First-principles data

LiBeP (P63mc) was studied in HSE06+D3, where its total magnetic moment per atom equals 0.0 μB/atom.

Within r2SCAN, Ba4SrCo2N4 (P21/c) is found to have a total magnetic moment per atom of 0.4 μB/atom.

Within r2SCAN, CuCd2AlTe4 (I-42m) is found to have a total magnetic moment per atom of 0.0 μB/atom.

Within r²SCAN+D4, GeNbOI2Cl2F (P1) is found to have a total magnetic moment per atom of 0.0 μB/atom.